DFT (r2SCAN) gives the point defect Pt_{Se}⁰ (site 2 of 2) in trigonal Pt₃TeSSe₄ (space group #143) (27-atom cell, from the pure elements) (remark: doubtful: it includes the strain energy of another functional's geometry) an E_form of 0.75 eV. r2SCAN+SOC gives the point defect Cᵢ⁰ in cubic tantalum aluminum germanide Ta₆AlGe (space group #200) (32-atom cell, from the pure elements) (remark: doubtful: it includes the strain energy of another functional's geometry) an E_form of 0.91 eV.